Computed values

| compound | case | method | remark | adsorption energy penalty vs. the clean surface (positive = weaker binding) [eV] |
|---|---|---|---|---|
| cyclo[CCH2CH2CHCHCH2CH2CH] adsorbed on Ir (111) pre-dosed with 3.7 N per nm² | 1.61 nm² cell | optB88-vdW//rev-vdW-DF2 | the same calculation in rev-vdW-DF2 missed its lab check on clean surfaces; the clean surface's cell may differ in width | 0.23 |